formula; symmetry; theory; ΔHf [eV/atom]; expt.
cesium manganese phosphide Cs₂MnP₂; Ibam; r2SCAN; -0.51; -
Be₃OF₄; Amm2; r2SCAN; -3.33; -
RbOs₂O₆ β-pyrochlore; -; r2SCAN; -1.33; -
Fr3NiO2(O2)2; P-1; r2SCAN+U; -1.05; -
Y4MgS7; Cm; r2SCAN; -2.27; -
CaMg2Bi2; P-3m1; HSE06+D3; -0.69; -
Nb3Sb7; Im-3m; r2SCAN; -0.08; -
lithium scandium iodide LiSc₂I₆; P-31m; r2SCAN+rVV10; -1.37; -
Ag3Au2In5Se10; P1; r2SCAN+rVV10; -0.44; -
dysprosium oxide Dy₂O₃; R-3c; r2SCAN; -3.86; Dy2O3 (Ia-3): formation enthalpy -1863.1 kJ/mol (298 K)
GeBr3; C2/m; HSE06+D3; -0.63; -
CoICl; P3m1; r2SCAN+U+rVV10; -0.60; -
Pd₂S₃Br; C2/m; r2SCAN+rVV10; -0.33; -
Li5Cu9Al2Si4; P-4m2; PBEsol; -0.25; -
lithium silver fluoride Li₂Ag₅F₁₂; Pnnn; r2SCAN; -1.67; -
lithium lead oxide Li₂PbO₃; C2/m; r2SCAN; -1.57; -
ScAuGe; P63mc; PBE; -0.73; -
cerium cobalt germanide CeCo₂Ge₂; I4/mmm; PBE; -0.57; -
EuNi2As2; I4/mmm; PBE; -0.74; -
nickel cobalt fluoride Ni₂CoF₆; P312; PBE; -1.68; -
NiCl2; R-3m; PBE; -0.68; formation enthalpy -305 kJ/mol (trigonal, 298 K)
sodium silver sulfide NaAgS; Cmcm; HSEsol; -0.66; -
Cs2TeI6; Fm-3m; r2SCANh; -0.96; -
Y-Fe-Pd-Al compound Y₃FePd₂Al₃; P-62m; r2SCAN; -0.68; -